DFT results

Within r2SCAN, the (301) surface plane of Sn2Ba3 (P4/mbm) is found to have a surface energy of 0.48 J/m².
Within r2SCAN, the (100) surface of CaMn2F6 (P42/mnm) is found to have a surface energy of 0.62 J/m².
Within r2SCAN, the (130) surface of ZrRhZn (Cmcm) is found to have a surface energy of 1.62 J/m².
Within r2SCAN, the (111) surface of Ag16Ge7RuO24 (P1) is found to have a surface energy of 0.66 J/m².